First-principles data

At the HISS level, a nitrogen dangling bond with two Ga neighbours and one Al neighbour plus an added F atom, near the interface of Si3N4 grown on the polar faces of Al0.25Ga0.75N (1.1 Å from the Si3N4/N-face Al0.25Ga0.75N(000-1) interface (interface 2), on the Al0.25Ga0.75N side) (remark: one site in one model; a lower structure may be missing; the passivant doesn't stay bonded at the defect; the defect moves or rebonds away from this site; a nearby site is lower; a lower state of another sort isn't counted; its depth differs with its charge; the same calculation in HSE06 missed its lab check) shows a transition level above valence band of Al0.25Ga0.75N (0/-1) of 1.56 eV.

At the TASK level, an O-vacancy–2H complex near the interface of an Al2O3 overlayer on Al0.25Ga0.75N(0001) (0.8 Å into amorphous Al2O3 from interface 1 (Ga face, (0001), of Al0.25Ga0.75N)) (remark: one site in one model; a metastable level in HSE06; the passivant doesn't stay bonded at the defect; includes a wider rearrangement of the stack; its depth differs with its charge; the same calculation in HSE06 missed its lab check) shows a transition level above valence band of Al0.25Ga0.75N (+4/+3) of 2.10 eV and a transition level above valence band of Al0.25Ga0.75N (+3/+2) of 0.00 eV.